Computed values

r2SCAN+rVV10 run on W2SeTe3 (P3m1) (remark: doubtful: it includes the strain energy of another functional's geometry) finished: ΔH_f = -0.2 eV atom⁻¹
PET-MAD-S 1.6 (machine-learned potential) run on Ge3Sn3N8 (Imm2) finished: ΔH_f = 0.1 eV atom⁻¹
PBE run on In4GaP5 (R3m) finished: ΔH_f = -0.3 eV atom⁻¹
PET-MAD-S 1.6+D3(BJ) (machine-learned potential) run on MgF2 (Pa-3) finished: ΔH_f = -3.8 eV atom⁻¹ [experiment: MgF2 (P42/mnm): formation enthalpy -1113 kJ/mol (298 K)]
LDA run on 21R-SiC (R3m) finished: ΔH_f = 0.4 eV atom⁻¹ [experiment: SiC (phase not stated): formation enthalpy -65.3 kJ/mol (298 K, marked uncertain)]
r2SCAN run on ZnCdSc4O8 (F-43m) finished: ΔH_f = -3.2 eV atom⁻¹
PBE run on CdHgZnS3 (Cm) finished: ΔH_f = -0.5 eV atom⁻¹
MACE-MPA-0 (machine-learned potential) run on Y3AlO6 (Cm) finished: ΔH_f = -3.4 eV atom⁻¹
PBE run on C-type Y2O3 finished: ΔH_f = -3.6 eV atom⁻¹ [experiment: formation enthalpy -455.4 kcal/mol (cubic, 298 K)]
LDA run on Ag3CuNi2Sn2 (P-4m2) (remark: doubtful: it includes the strain energy of another functional's geometry) finished: ΔH_f = 0.1 eV atom⁻¹
PBEsol run on MgCd3S2Se2 (Cm) finished: ΔH_f = -0.8 eV atom⁻¹
PBE+U run on SrLaNiO4 (Cmcm) finished: ΔH_f = -2.7 eV atom⁻¹
r2SCAN run on SrZrO2 (R3m) finished: ΔH_f = -2.7 eV atom⁻¹
r2SCAN+rVV10 run on Si4C3Ge (P3m1) (remark: doubtful: it includes the strain energy of another functional's geometry) finished: ΔH_f = 0.0 eV atom⁻¹
PET-MAD-S 1.6 (machine-learned potential) run on Au4NBr (I-4m2) finished: ΔH_f = 0.5 eV atom⁻¹
PET-MAD-S 1.6 (machine-learned potential) run on SbB5P6 (Amm2) (remark: doubtful: it includes the strain energy of another functional's geometry) finished: ΔH_f = 0.4 eV atom⁻¹
WC run on PtAgCuAl (Pmmm) finished: ΔH_f = -0.4 eV atom⁻¹
PET-OMat-S+D3(BJ) (machine-learned potential) run on GeC (P63/mmc) finished: ΔH_f = 0.8 eV atom⁻¹
LDA run on Al2AsBi (P3m1) finished: ΔH_f = -0.2 eV atom⁻¹
PBEsol run on Sc5B2N7 (R3m) finished: ΔH_f = -1.1 eV atom⁻¹
r2SCAN run on IrPtNi2Si4 (Pm) (remark: doubtful: it includes the strain energy of another functional's geometry) finished: ΔH_f = -0.6 eV atom⁻¹
PBE run on TaVO5 (Cm) finished: ΔH_f = -2.5 eV atom⁻¹
PBEsol run on Ca3Zn4Sb4 (Immm) finished: ΔH_f = -0.5 eV atom⁻¹
PBEsol run on Mn2S3 (R-3c) finished: ΔH_f = -0.7 eV atom⁻¹